DFT results

We ran HSE06@PBE on a sheet of BiInSe2Te (R3m) (2L) (remark: doubtful) and found that its ionization energy is 5.77 eV. When a (11-20) slab of layered alpha-LiAlO2 (film thickness 11.2 Å) is calculated with DFT-PBEsol, the ionization energy is 5.85 eV. When a neutral Se-on-Te antisite in a sheet of WSeTe (under +1.2% of biaxial strain in its plane, 36-atom cell) is calculated with HSE06@PBE (remark: doubtful), the ionization energy is 5.44 eV. When a (010) slab of MgZnO2 (Pmmn) (film thickness 6.4 Å) is calculated with DFT-PBEsol, the ionization energy is 5.20 eV. When a (110) slab of InP (film thickness 6.3 Å) is calculated with DFT-PBEsol, the ionization energy is 5.38 eV. Experimentally, the (110) surface of InP (F-43m) has an ionisation energy of 5.77 eV (single crystal, (110) face, 1x1 surface). We ran PW91 on a (11-20) slab of Mg2Zn3S3Se2 (R3m) (film thickness 5.9 Å) and found that its ionization energy is 5.96 eV. We ran DFT-PBEsol on a (010) slab of SnGeO4 (Cmmm) (film thickness 13.1 Å) and found that its ionization energy is 7.47 eV. When a (110) film of ZnSe (approx. thickness 12 Å, O instead of the outermost Se) is calculated with DFT-PBEsol, the ionization energy is 5.21 eV.